We ran MACE-MPA-0+D3(BJ) (machine-learned potential) on Be2GeSiAs4 (I-4) and found that its G_Hill is 43.34 GPa, its Hill Young's modulus EH is 111.5 GPa, its stiffness matrix element C11 is 124.5 GPa, its stiffness matrix element C12 is 69.01 GPa, its stiffness matrix element C13 is 69.03 GPa and its stiffness matrix element C33 is 121.1 GPa.

When the Zr-V-Ga compound Zr6VGa2 (P-62m) is calculated with MACE-MPA-0 (machine-learned potential), the G_Hill is 33.47 GPa, the Hill Young's modulus EH is 89.31 GPa, the stiffness matrix element C11 is 140.8 GPa, the stiffness matrix element C12 is 61.65 GPa, the stiffness matrix element C13 is 80.68 GPa and the stiffness matrix element C33 is 93.00 GPa.